Simulation summary

* silicon oxidation by aqueous H$_2$O$_2$ in the cluster approximation (Si-Si bond of Si(SiH$_3$)$_2$(OH)-SiH$_3$), 3 additional explicit water molecules, 1 M etchant, stepwise oxidation: ωB97M-V/SMD//B3LYP-D4 (remark: this method missed its lab check) maximum Gibbs energy rise from the reactants or any minimum to a later transition state at 25 °C 103.2 kJ mol⁻¹, log10 of the Eyring rate constant per bond (s⁻¹) at 25 °C and 1 M etchant -5.3, log10 of the bimolecular Eyring rate constant per bond (L mol⁻¹ s⁻¹, 25 °C, dilute limit) -5.3
* the aqueous cleavage of the Ge-Sn bond of GeF3-SnH3 (a cluster model of GeSn) by water, 3 further explicit waters, in pure water, associative path: PBE0-D3(BJ)/SMD//B3LYP-D4 (remark: this method missed its lab check) maximum Gibbs energy rise from the reactants or any minimum to a later transition state at 25 °C 162.8 kJ mol⁻¹, log10 of the per-bond transition state theory rate in s⁻¹ at 25 °C in pure H2O -15.7
* H$_2$SO$_4$-mediated In–P bond scission in the InP model cluster In(OH)$_2$(H$_2$O)-PH$_2$ in water, 3 additional H2O treated explicitly, pre-associated etchant at 1 mol dm⁻³, initial addition of the new group to the metal as an alternative to the lowest route found: LC-ωPBE-D3(BJ)/SMD//B3LYP-D4 (remark: this method missed its lab check; the metal has fewer neighbors than in many solids, so may react far more easily than its film; the metal may hold too few waters; ωB97M-V's barriers on metals are below measured ones) maximum Gibbs energy rise from the reactants or any minimum to a later transition state at 25 °C 74.3 kJ mol⁻¹
* aqueous oxidation of the Si-Si bond of Si(OH)F-Si on an edge of a ten-atom cage cut from silicon and capped with H, as on a (100) face (a cluster model of silicon) by peracetic acid, 3 additional explicit water molecules, 1 M etchant, stepwise oxidation: ωB97M-V/C-PCM//B3LYP-D4 (remark: this method missed its lab check) maximum Gibbs energy rise from the reactants or any minimum to a later transition state at 25 °C 88.3 kJ mol⁻¹, log10 of the Eyring rate constant per bond (s⁻¹) at 25 °C and 1 M etchant -2.7
* the aqueous cleavage of the Si-N bond of SiF3-NHSiH3 (a cluster model of silicon nitride) by water (helped by ethylenediamine), 3 further explicit waters, etchant at 1 mol/L, an alternative to the lowest path found, associative path: LC-ωPBE-D3(BJ)/SMD//B3LYP-D4 (remark: this method missed its lab check; rough, as a constrained structure stands in for a saddle; ωB97M-V's Si-N barriers are far below those from measured etch rates) maximum Gibbs energy rise from the reactants or any minimum to a later transition state at 25 °C 56.6 kJ mol⁻¹
* HCl-mediated Si–O bond scission in the SiO$_2$ model cluster Si(OSiH$_3$)F$_2$-OSiH$_3$ in water, 3 further explicit waters, etchant at 1 mol/L, its parts already together, a second alternative to the lowest path found, associative path: DLPNO-CCSD(T)/CBS//B3LYP-D4 plus ωB97M-V/SMD solvation (remark: this method missed its lab check) maximum Gibbs energy rise from the reactants or any minimum to a later transition state at 25 °C 101.5 kJ mol⁻¹
* H$_2$O$_2$-induced oxidation in water of the Si–Ge linkage in a SiH(GeH$_3$)(OH)–GeH$_3$ cluster representing SiGe, 3 additional explicit water molecules, 1 M etchant, stepwise oxidation: ωB97M-V/C-PCM//B3LYP-D4 (remark: this method missed its lab check; ωB97M-V's barriers for Ge and SiGe are far above those from measured etch rates) maximum Gibbs energy rise from the reactants or any minimum to a later transition state at 25 °C 88.1 kJ mol⁻¹, log10 of the Eyring rate constant per bond (s⁻¹) at 25 °C and 1 M etchant -2.6
* hydrolysis of the Si–O bond in the SiO$_2$ cluster model Si(OH)$_3$-OSiH$_3$ by H2O in aqueous solution, no further explicit waters, etchant at 1 mol/L, associative path: ωB97M-V/C-PCM//B3LYP-D4 (remark: this method missed its lab check) maximum Gibbs energy rise from the reactants or any minimum to a later transition state at 25 °C 142.0 kJ mol⁻¹, log10 of the per-bond transition state theory rate in s⁻¹ at 25 °C in pure H2O -12.1
* hydrolysis of the Si–N bond in the SiBN cluster model Si(OH)$_3$-NHBH$_2$ by H2O in aqueous solution, microsolvated by 3 additional waters, in pure water, direct adduct-free channel, not the lowest channel located: LC-ωPBE-D3(BJ)/SMD//B3LYP-D4 (remark: this method missed its lab check; ωB97M-V's Si-N barriers are far below those from measured etch rates) maximum Gibbs energy rise from the reactants or any minimum to a later transition state at 25 °C 111.4 kJ mol⁻¹
* OH⁻-induced Si–C bond scission in Si(CH$_3$)$_2$(OH)–CH$_3$ (low-k OSG cluster model) in aqueous solution, 3 extra explicit H2O, [etchant] = 1 M, associative alternative to the lowest pathway found: ωB97M-V/SMD//B3LYP-D4 (remark: this method missed its lab check) maximum Gibbs energy rise from the reactants or any minimum to a later transition state at 25 °C 146.9 kJ mol⁻¹
* aqueous cleavage of the Sn-O bond of Sn(OH)3-OGa(OH)2(H2O) (a cluster model of an oxide of In, Ga, Zn or Sn, such as IGZO or ITO) by oxalic acid, 3 additional explicit waters, etchant concentration 1 mol/L, via initial coordination of the entering group to the metal: LC-ωPBE-D3(BJ)/SMD//B3LYP-D4 (remark: this method missed its lab check; the metal has fewer neighbors than in many solids, so may react far more easily than its film; the metal may hold too few waters; ωB97M-V's barriers on metals are below measured ones; forms with a further bridge, which can be much lower, were left out) maximum Gibbs energy rise from the reactants or any minimum to a later transition state at 25 °C 49.0 kJ mol⁻¹, log10 of the Eyring rate constant per bond (s⁻¹) at 25 °C and 1 M etchant 4.2
* the aqueous cleavage of the Ge-O bond of Ge(OH)3-OGe(OH)3 (a cluster model of GeO2) by H2SO4, 3 further explicit waters, etchant at 1 mol/L, its parts already together, an alternative to the lowest path found, associative path: ωB97M-V/SMD//B3LYP-D4 (remark: this method missed its lab check) maximum Gibbs energy rise from the reactants or any minimum to a later transition state at 25 °C 37.9 kJ mol⁻¹
* aqueous cleavage of the Si-C bond of Si(OH)3-CH2Cl (a cluster model of a low-k film, as made or after a plasma) by acid hydrolysis with H3O⁺, microsolvated by 3 additional H2O, c(etchant) = 1 mol/L, direct path without an adduct: ωB97M-V/C-PCM//B3LYP-D4 (remark: this method missed its lab check; probably too high, as the hydronium must stay beside the bond) maximum Gibbs energy rise from the reactants or any minimum to a later transition state at 25 °C 198.5 kJ mol⁻¹, log10 of the Eyring rate constant per bond (s⁻¹) at 25 °C and 1 M etchant -22.0
* the aqueous cleavage of the Si-N bond of Si(OH)3-NHSiH3 (a cluster model of silicon nitride) by OH⁻, 3 further explicit waters, etchant at 1 mol/L, an alternative to the lowest path found, associative path: ωB97M-V/C-PCM//B3LYP-D4 (remark: this method missed its lab check; ωB97M-V's Si-N barriers are far below those from measured etch rates) maximum Gibbs energy rise from the reactants or any minimum to a later transition state at 25 °C 63.5 kJ mol⁻¹
* breaking of the silicon-silicon bond in SiH(SiH$_3$)$_2$-SiH$_3$ (a molecular model of silicon) by the H$_2$F$_3$⁻ ion in water, with 3 extra explicit water molecules and 1 M etchant, via a direct route with no adduct, other than the lowest route identified: ωB97M-V/C-PCM//B3LYP-D4 (remark: this method missed its lab check) maximum Gibbs energy rise from the reactants or any minimum to a later transition state at 25 °C 123.6 kJ mol⁻¹
* the aqueous cleavage of the B-N bond of B(OH)2-NHSiH3 (a cluster model of SiBN) by acid hydrolysis with H3O⁺, 3 further explicit waters, etchant at 1 mol/L, associative path: ωB97M-V/SMD//B3LYP-D4 (remark: this method missed its lab check) maximum Gibbs energy rise from the reactants or any minimum to a later transition state at 25 °C 48.4 kJ mol⁻¹, log10 of the Eyring rate constant per bond (s⁻¹) at 25 °C and 1 M etchant 4.3, log10 of the bimolecular Eyring rate constant per bond (L mol⁻¹ s⁻¹, 25 °C, dilute limit) 4.3
* the aqueous oxidation of the Ge-H bond of GeH(GeH3)(OH)-H (a cluster model of germanium) by HO2⁻, 3 further explicit waters, etchant at 1 mol/L, multistep oxidation: PBE0-D3(BJ)/SMD//B3LYP-D4 (remark: this method missed its lab check; ωB97M-V's barriers for Ge and SiGe are far above those from measured etch rates) maximum Gibbs energy rise from the reactants or any minimum to a later transition state at 25 °C 99.2 kJ mol⁻¹, log10 of the Eyring rate constant per bond (s⁻¹) at 25 °C and 1 M etchant -4.6
* HF$_2$⁻-induced Si–O bond scission in Si(OSiH$_3$)(CH$_3$)$_2$–OSiH$_3$ (low-k OSG cluster model) in aqueous solution, 3 additional explicit H₂O, etchant at 1 mol L⁻¹, associative reaction path: ωB97M-V/SMD//B3LYP-D4 (remark: this method missed its lab check) maximum Gibbs energy rise from the reactants or any minimum to a later transition state at 25 °C 79.5 kJ mol⁻¹, log10 of the Eyring rate constant per bond (s⁻¹) at 25 °C and 1 M etchant -1.1, log10 of the bimolecular Eyring rate constant per bond (L mol⁻¹ s⁻¹, 25 °C, dilute limit) -1.1
* wet-etch step in which aqueous HF$_2$⁻ breaks the Zr-O bond of the ZrO$_2$ cluster model Zr(OH)$_2$F-OZr(OH)$_3$, 3 additional explicit waters, etchant concentration 1 mol/L, via initial coordination of the entering group to the metal: LC-ωPBE-D3(BJ)/SMD//B3LYP-D4 (remark: this method missed its lab check; the metal has fewer neighbors than in many solids, so may react far more easily than its film; the metal may hold too few waters; ωB97M-V's barriers on metals are below measured ones; forms with a further bridge, which can be much lower, were left out) maximum Gibbs energy rise from the reactants or any minimum to a later transition state at 25 °C 59.6 kJ mol⁻¹, log10 of the Eyring rate constant per bond (s⁻¹) at 25 °C and 1 M etchant 2.3
* the aqueous cleavage of the Si-N bond of Si(OH)3-NH2 (a cluster model of silicon nitride) by F⁻, 2 further explicit waters, etchant at 1 mol/L, associative path: LC-ωPBE-D3(BJ)/SMD//B3LYP-D4 (remark: this method missed its lab check; ωB97M-V's Si-N barriers are far below those from measured etch rates) maximum Gibbs energy rise from the reactants or any minimum to a later transition state at 25 °C 41.6 kJ mol⁻¹, log10 of the Eyring rate constant per bond (s⁻¹) at 25 °C and 1 M etchant 5.5
* cleavage of the Si–N bond of the silicon nitride cluster model Si(NHSiH$_3$)$_2$(NH$_2$)-NHSiH$_3$ by HF in aqueous solution, 3 additional explicit H₂O, etchant at 1 mol L⁻¹, associative reaction path: r2SCAN-D4/SMD//B3LYP-D4 (remark: this method missed its lab check; probably overstates the barrier, as another protonated group would leave first; ωB97M-V's Si-N barriers are far below those from measured etch rates) maximum Gibbs energy rise from the reactants or any minimum to a later transition state at 25 °C 59.4 kJ mol⁻¹, log10 of the Eyring rate constant per bond (s⁻¹) at 25 °C and 1 M etchant 2.4
* H$_2$SO$_4$-promoted Si–N hydrolysis of the silicon nitride model cluster Si(NH$_2$)$_3$-NHSiH$_3$ in water, associative reaction path, 1 M etchant as a preformed complex, 3 added explicit waters: r2SCAN-D4/SMD//B3LYP-D4 (remark: this method missed its lab check; probably overstates the barrier, as another protonated group would leave first; another path, with a much lower barrier, may be taken instead; ωB97M-V's Si-N barriers are far below those from measured etch rates) maximum Gibbs energy rise from the reactants or any minimum to a later transition state at 25 °C 39.4 kJ mol⁻¹, log10 of the Eyring rate constant per bond (s⁻¹) at 25 °C and 1 M preassociated etchant 5.9
* cleavage by HF in water of the Si–N bond of a corner SiH-NH unit in the silicon nitride cage cluster Si$_4$(NH)$_6$ with its remaining corners capped by H, with 3 extra explicit water molecules and 1 M etchant, via a direct route with no adduct, other than the lowest route identified: LC-ωPBE-D3(BJ)/SMD//B3LYP-D4 (remark: this method missed its lab check; the vibrations don't confirm a saddle; ωB97M-V's Si-N barriers are far below those from measured etch rates) maximum Gibbs energy rise from the reactants or any minimum to a later transition state at 25 °C 16.3 kJ mol⁻¹
* Si-H cleavage reaction between the OH⁻ anion and SiGe in aqueous media (cluster model: SiH(GeH$_3$)F-H), 3 additional explicit H₂O, etchant at 1 mol L⁻¹, associative reaction path: DLPNO-CCSD(T)/CBS//B3LYP-D4 plus ωB97M-V/SMD solvation (remark: this method missed its lab check; rough, as its top isn't a saddle) maximum Gibbs energy rise from the reactants or any minimum to a later transition state at 25 °C 57.0 kJ mol⁻¹, log10 of the Eyring rate constant per bond (s⁻¹) at 25 °C and 1 M etchant 2.8